formula, symmetry, system, theory, remark, result
chalcopyrite magnesium germanium arsenide, -, "substitutional Ga impurity at the Ge site, 1 in 8", PET-MAD-S 1.6+D3(BJ) (machine-learned potential), -, substitutional energy -0.42 eV
cubic perovskite BaNbO3, Pm-3m, -, OFR2, -, electronic density of states near the Fermi level (within about 0.4 eV) 0.254 states/eV per atom
Sc4SbS3, P63/mmc, "As substituting for Sb, 1 in 6", DFT (PBEsol), -, electronic density of states near the Fermi level (within about 0.4 eV) 0.476 states/eV per atom
B2 cobalt aluminide, "Pm-3m, #221", "substitutional Hf impurity at the Al site, 12.5% Hf", r2SCAN meta-GGA, -, unit-cell parameter a 2.874 Å; average distance from the dopant site to its 8 nearest neighbors 2.541 Å; relative change in mean atomic volume 5.466 %
Ca6VS7O, I4mm, -, DFT (PBEsol), -, calculated VBM–CBM gap 0.71 eV
Ga2SiSe, I-42d, -, MACE-MPA-0 (machine-learned potential), -, C44 28.34 GPa; frequency of the highest optical mode at Γ in the computed cell 315.6 1/cm; Poisson's ratio (Voigt–Reuss–Hill average) 0.312; longitudinal sound velocity vl (polycrystalline) 4.415 km s⁻¹; isotropic aggregate VS 2.308 km s⁻¹; ΘD (elastic) 268.1 K
Al16P10SiAs5, P1, middle pair, r2SCAN meta-GGA, doubtful, defect pairing energy (negative when pairing is favourable) -0.148 eV
CrV3, "Immm, #71", -, PET-OMat-S (machine-learned potential), without LO-TO splitting, highest-frequency Γ mode without LO–TO splitting 281 1/cm